First-principles data

Compound & Symmetry & System & Functional & off-center displacement of C [Å] \\
\hline
alpha-aluminium oxide & - & $\mathrm{C_{O}}$, charge -2 & r2SCAN & 0.01 \\
cubic aluminium phosphide & - & $\mathrm{C_{P}}$, charge -1 & r2SCAN & 0.00 \\
α-beryllia & - & $\mathrm{C_{Be}}$, charge +2 & r2SCAN & 0.00 \\
zinc-blende InP & F-43m & C on In's site, charge +1 & r2SCAN & 0.00 \\
monoclinic gallia & - & $\mathrm{C_{O}}$, threefold (two tetrahedral Ga neighbors) O site, charge +4, C relaxed off the site, like an interstitial beside a vacancy & r2SCAN & 1.54 \\
β-trisilicon tetranitride & - & $\mathrm{C_{N}}$, 2c (on the threefold axis) N site, neutral, 1 unpaired electron & r2SCAN & 0.00 \\